Bi5AsSe4Te5 (P3m1)
functional: DFT (r2SCAN)
remark: doubtful: the gap is so narrow that the bands may be inverted
hole mass (harmonic mean over directions): 0.269 m_e

Ge4SSe2Te (Pm)
functional: DFT (PBEsol)
hole mass (harmonic mean over directions): 0.487 m_e

BaSr$_{2}$P$_{2}$O$_{8}$ (R$\bar{3}$m), +3% isotropic strain within the (0001) plane
functional: RPBE
hole mass (harmonic mean over directions): 2.314 m_e

SrTiO$_{3}$ (strontium titanium oxide) (Pnma), in the unit cell of SrHfO$_{3}$
functional: RPBE
remark: doubtful
hole mass (harmonic mean over directions): 1.291 m_e

Cd$_{2}$ZnSeTe$_{2}$ (P3m1), -0.75% isotropic strain within the (0001) plane
functional: DFT (PBE)
hole mass (harmonic mean over directions): 0.154 m_e
energy relative to the unstrained cell: 0.571 meV/atom
mean in-plane stress, positive in tension: -0.611 GPa

In$_{2}$Ga$_{2}$AlN$_{5}$ (C222$_{1}$), +0.5% axial strain in the [010] direction
functional: AM05
hole mass (harmonic mean over directions): 0.275 m_e

Ba$_{3}$ZrTi$_{2}$O$_{9}$ (Pmm2), 1.5 GPa
functional: r²SCAN+rVV10
remark: doubtful
hole mass (harmonic mean over directions): 1.329 m_e

Mo$_{2}$SeS$_{3}$, atomically thin sheet, uniaxial ε = -0.8% along the shortest lattice translation
functional: DFT (PBE)
hole mass (harmonic mean over directions): 0.592 m_e

InGaAlP$_{3}$ (P6$_{3}$mc)
functional: DFT (LDA)
hole mass (harmonic mean over directions): 0.270 m_e

Zn$_{2}$SnGeO$_{6}$ (R3)
functional: DFT (r2SCAN)
hole mass (harmonic mean over directions): 2.385 m_e

CdHg$_{2}$Zn$_{5}$Te$_{8}$ (Pm)
functional: DFT (PBE)
hole mass (harmonic mean over directions): 0.182 m_e

H$_{4}$MnO$_{2}$Br$_{2}$ (C2/m), +2% axial strain in the [010] direction
functional: r²SCAN+rVV10
remark: not the ground state; doubtful
hole mass (harmonic mean over directions): 1.609 m_e